Simulation summary

Task: estimate the r2SCAN result for La₅AlTe₄ (space group I4/m, tetragonal).
Answer: shear modulus 28 GPa and Young's modulus 72 GPa

Task: estimate the a photodiode's simulation (drift-diffusion, with HSE06's gap and AMSET on r2SCAN's bands) result for ZrSi₂O₆ (space group C2/c, monoclinic) (remark: for evenly absorbed light, since the calculation absorbs none).
Answer: photodiode bandwidth 0.35 GHz and saturation current density 85.3 A/cm²

Task: estimate the r2SCAN result for the (100) surface of Mg3HfPt4 (space group Pmma).
Answer: surface energy 1.38 J/m²

Task: estimate the r2SCAN result for the (110) surface of MgCd3S4 (space group P-43m).
Answer: surface energy 0.52 J/m²

Q: What does r2SCAN give for Na3GaS3 (space group P21/c)?
A: The electronic permittivity is 3.67, the lowest optical vibration at Γ is 53 cm⁻¹, the highest vibration at Γ, with the longitudinal shift is 412 cm⁻¹ and the mean frequency of the polar vibrations is 107 cm⁻¹.

Q: What does r2SCAN+rVV10, with independent particles give for MgRhBi (space group Cmcm, orthorhombic)?
A: The film's extinction coefficient k at 248 nm is 2.65 and the film's refractive index n at 248 nm is 1.83.

Task: estimate the Ziman's formula (on r2SCAN's electron-phonon coupling, with PBEsol's spin-orbit correction) result for Y₂Rh₂Sn (space group C2/c, monoclinic).
Answer: rise of the phonon-limited resistivity with temperature at 300 K in r2SCAN, with any correction for spin-orbit coupling 0.350 % per K

Task: estimate the Meep, on r2SCAN+rVV10 result for BiIn2Se3 (space group Immm).
Answer: wire-grid extinction ratio at 193 nm 10.1 dB and wire-grid transmittance at 193 nm 23 %